Computed values

Calculations on orthorhombic CdZnSSe (space group Pmm2) (uniaxial strain ε = -1.6% along [001]) with PBE yield an average volume per atom of 25 A^3/atom. Calculations on orthorhombic lutetium orthotantalate (space group Cmmm) with MACE-MPA-0 (machine-learned potential) yield a min. optical phonon freq. at Γ (imag. as negative) of -83.23 1/cm. Calculations on trigonal Ga3AlN4 (space group P3m1) (+1% (0001) biaxial strain) with GFN1-xTB (tight binding) yield an average volume per atom of 13 A^3/atom. Calculations on β-Sn3N4 (space group P63/m) (-1% biaxial strain in the (0001) plane) with PBE yield an energy difference ΔE with respect to the unstrained lattice of 2.251 meV/atom and a mean biaxial stress (tension positive) of -1.982 GPa.